First-principles data

gas-phase formation of TaClF4 and HF from TaF5 and HCl by protonolysis by transition-state theory with Eckart tunneling on ωB97M-V//ωB97X-D3(BJ) (remark: this method missed its lab check on rates) → log10 of the high-pressure-limit rate constant (cm³ molecule⁻¹ s⁻¹) at 100 °C -16.0, log10 of the high-pressure-limit rate constant (cm³ molecule⁻¹ s⁻¹) at 200 °C -15.3, log10 of the high-pressure-limit rate constant (cm³ molecule⁻¹ s⁻¹) at 300 °C -14.9, log10 of the high-pressure-limit rate constant (cm³ molecule⁻¹ s⁻¹) at 400 °C -14.5
metathesis reaction MoO2I2 + SiH2Cl2 → MoO2ClI + SiH2ClI in the gas phase by transition-state theory with Eckart tunneling on r²SCAN-D4//ωB97X-D3(BJ) (remark: not checked against measurements) → log10 of the high-pressure-limit rate constant (cm³ molecule⁻¹ s⁻¹) at 100 °C -30.7, log10 of the high-pressure-limit rate constant (cm³ molecule⁻¹ s⁻¹) at 200 °C -27.4, log10 of the high-pressure-limit rate constant (cm³ molecule⁻¹ s⁻¹) at 300 °C -25.2, log10 of the high-pressure-limit rate constant (cm³ molecule⁻¹ s⁻¹) at 400 °C -23.7
the gas-phase abstraction SiH3N(CH3)2 + H → SiH2N(CH3)2 + H2 by transition-state theory with Eckart tunneling on CCSD(T)//ωB97X-D3(BJ) (remark: this method's rates of abstraction were about tenfold off measurements) → log10 of the high-pressure-limit rate constant (cm³ molecule⁻¹ s⁻¹) at 100 °C -12.3, log10 of the high-pressure-limit rate constant (cm³ molecule⁻¹ s⁻¹) at 200 °C -11.9, log10 of the high-pressure-limit rate constant (cm³ molecule⁻¹ s⁻¹) at 300 °C -11.6, log10 of the high-pressure-limit rate constant (cm³ molecule⁻¹ s⁻¹) at 400 °C -11.4
gas-phase protolysis Ni(CH2CHCH2)Cp + HCl → NiCpCl + CH3CHCH2 by transition-state theory with Eckart tunneling on PBE0-D3(BJ)//ωB97X-D3(BJ) (remark: the same calculation in ωB97M-V missed its lab check on rates; needs a change of spin, so may be far slower) → base-10 logarithm of the bimolecular rate constant in cm³ molecule⁻¹ s⁻¹ for the triplet path at 100 °C in the high-pressure limit -20.6, base-10 logarithm of the bimolecular rate constant in cm³ molecule⁻¹ s⁻¹ for the triplet path at 200 °C in the high-pressure limit -18.7, base-10 logarithm of the bimolecular rate constant in cm³ molecule⁻¹ s⁻¹ for the triplet path at 300 °C in the high-pressure limit -17.4, base-10 logarithm of the bimolecular rate constant in cm³ molecule⁻¹ s⁻¹ for the triplet path at 400 °C in the high-pressure limit -16.5
the gas-phase protolysis MoF6 + (CH3)2NNH2 → Mo(CH3N(CH3)NH)F5 + HF by transition-state theory with Eckart tunneling on PBE0-D3(BJ)//ωB97X-D3(BJ) (remark: the same calculation in ωB97M-V missed its lab check on rates) → log10 of the high-pressure-limit rate constant (cm³ molecule⁻¹ s⁻¹) at 100 °C -19.6, log10 of the high-pressure-limit rate constant (cm³ molecule⁻¹ s⁻¹) at 200 °C -18.8, log10 of the high-pressure-limit rate constant (cm³ molecule⁻¹ s⁻¹) at 300 °C -18.2, log10 of the high-pressure-limit rate constant (cm³ molecule⁻¹ s⁻¹) at 400 °C -17.7
protonolysis channel of the gas-phase RhCl(CO)2 + CH3CH(CH3)OH reaction leading to Rh(CH3CH(CH3)O)(CO)2 + HCl by transition-state theory with Eckart tunneling on PBE0-D3(BJ)//ωB97X-D3(BJ) (remark: the same calculation in ωB97M-V missed its lab check on rates) → log10 of the high-pressure-limit rate constant (cm³ molecule⁻¹ s⁻¹) at 100 °C -19.5, log10 of the high-pressure-limit rate constant (cm³ molecule⁻¹ s⁻¹) at 200 °C -18.8, log10 of the high-pressure-limit rate constant (cm³ molecule⁻¹ s⁻¹) at 300 °C -18.3, log10 of the high-pressure-limit rate constant (cm³ molecule⁻¹ s⁻¹) at 400 °C -17.9
the gas-phase ligand exchange BBr3 + SiH3N(CH3)2 → BBr2N(CH3)2 + SiH3Br by transition-state theory with Eckart tunneling on r²SCAN-D4//ωB97X-D3(BJ) (remark: not checked against measurements; overstated, as the saddle lies below the reactants) → log10 of the high-pressure-limit rate constant (cm³ molecule⁻¹ s⁻¹) at 100 °C -12.5, log10 of the high-pressure-limit rate constant (cm³ molecule⁻¹ s⁻¹) at 200 °C -13.2, log10 of the high-pressure-limit rate constant (cm³ molecule⁻¹ s⁻¹) at 300 °C -13.7, log10 of the high-pressure-limit rate constant (cm³ molecule⁻¹ s⁻¹) at 400 °C -14.0
gas-phase protolysis Si(CH3)3(N(CH3)2) + HCOOH → Si(CH3)2(N(CH3)2)(OCHO) + CH4 by transition-state theory with Eckart tunneling on PBE0-D3(BJ)//ωB97X-D3(BJ) (remark: the same calculation in ωB97M-V missed its lab check on rates) → log10 of the high-pressure-limit rate constant (cm³ molecule⁻¹ s⁻¹) at 100 °C -36.2, log10 of the high-pressure-limit rate constant (cm³ molecule⁻¹ s⁻¹) at 200 °C -31.9, log10 of the high-pressure-limit rate constant (cm³ molecule⁻¹ s⁻¹) at 300 °C -29.1, log10 of the high-pressure-limit rate constant (cm³ molecule⁻¹ s⁻¹) at 400 °C -27.0
gas-phase addition Ta((CH3)3CN)(N(CH3)2)3 + H2 → TaH((CH3)3CNH)(N(CH3)2)3 by transition-state theory with Eckart tunneling on r²SCAN-D4//ωB97X-D3(BJ) (remark: not checked against measurements; may be far slower at low pressure) → log10 of the high-pressure-limit rate constant (cm³ molecule⁻¹ s⁻¹) at 100 °C -25.2, log10 of the high-pressure-limit rate constant (cm³ molecule⁻¹ s⁻¹) at 200 °C -22.5, log10 of the high-pressure-limit rate constant (cm³ molecule⁻¹ s⁻¹) at 300 °C -20.7, log10 of the high-pressure-limit rate constant (cm³ molecule⁻¹ s⁻¹) at 400 °C -19.3
metathesis reaction NbF5 + SiCl4 → NbClF4 + SiCl3F in the gas phase by transition-state theory with Eckart tunneling on CCSD(T)//ωB97X-D3(BJ) (remark: not checked against measurements; its basis overbinds saddles with such heavy atoms, so the barrier is probably too low) → log10 of the high-pressure-limit rate constant (cm³ molecule⁻¹ s⁻¹) at 100 °C -23.2, log10 of the high-pressure-limit rate constant (cm³ molecule⁻¹ s⁻¹) at 200 °C -21.4, log10 of the high-pressure-limit rate constant (cm³ molecule⁻¹ s⁻¹) at 300 °C -20.1, log10 of the high-pressure-limit rate constant (cm³ molecule⁻¹ s⁻¹) at 400 °C -19.2
gas-phase silyl group transfer between Nb(CH3)3Cl2 and SiH4 producing Nb(SiH3)(CH3)2Cl2 and CH4 by transition-state theory with Eckart tunneling on ωB97M-V//ωB97X-D3(BJ) (remark: not checked against measurements) → log10 of the high-pressure-limit rate constant (cm³ molecule⁻¹ s⁻¹) at 100 °C -29.7, log10 of the high-pressure-limit rate constant (cm³ molecule⁻¹ s⁻¹) at 200 °C -26.3, log10 of the high-pressure-limit rate constant (cm³ molecule⁻¹ s⁻¹) at 300 °C -24.0, log10 of the high-pressure-limit rate constant (cm³ molecule⁻¹ s⁻¹) at 400 °C -22.4
the gas-phase silylation MoF5 + Si2H6 → Mo(SiH3)F4 + SiH3F by transition-state theory with Eckart tunneling on PW6B95-D3(BJ)//ωB97X-D3(BJ) (remark: not checked against measurements; part of the path wasn't followed, so the barrier may be higher) → log10 of the high-pressure-limit rate constant (cm³ molecule⁻¹ s⁻¹) at 100 °C -17.7, log10 of the high-pressure-limit rate constant (cm³ molecule⁻¹ s⁻¹) at 200 °C -17.1, log10 of the high-pressure-limit rate constant (cm³ molecule⁻¹ s⁻¹) at 300 °C -16.8, log10 of the high-pressure-limit rate constant (cm³ molecule⁻¹ s⁻¹) at 400 °C -16.5